First-principles data

crystal  space group  system  theory  remark  result
half-Heusler NbIrGe  F$\bar{4}$3m  neutral Ir on the Ge site, 48-atom cell  DFT-HSE06  -  calculated largest eigenvalue gap in the neighborhood of the Fermi level 0.300 eV; total magnetic moment per cell 1 Bohr magnetons; largest local spin magnetic moment μ$_{spin}$ 0.540 Bohr magnetons
MgHg$_{2}$Zn$_{3}$Te$_{6}$  P3m1  neutral Te vacancy defect (site 5 of 6), 48-atom cell  DD-r2SCANH  -  calculated largest eigenvalue gap in the neighborhood of the Fermi level 0.623 eV; calculated HOMO-LUMO gap 0.623 eV
W$_{3}$Se$_{2}$Te$_{4}$  P3m1  substitutional As impurity at the Se site (site 2 of 2), 1 in 8  DFT-r2SCAN  doubtful: the moment doesn't fit the electron count, so bands are partly filled on this k-mesh  calculated largest eigenvalue gap in the neighborhood of the Fermi level 0.332 eV; calculated HOMO-LUMO gap 0.000 eV
Ba$_{3}$SiI$_{2}$  Fddd  -  HISS  -  calculated largest eigenvalue gap in the neighborhood of the Fermi level 0.684 eV; calculated HOMO-LUMO gap 0.684 eV